## Tc3CrCu3YO12 (space group R-3)
r2SCAN+U results
net moment: 0.15 μB/atom

## AuTh5SiAs3 (space group Imm2)
r2SCAN+rVV10 results
calculated band gap: 0.00 eV

## Rh2SrSe4 (space group P2/c)
DFT (r2SCAN) results
volume: 22.2 Å³/atom

## ZrCo2O4 (space group I41/a)
DFT (r2SCAN) results
energy of formation: -2.11 eV/atom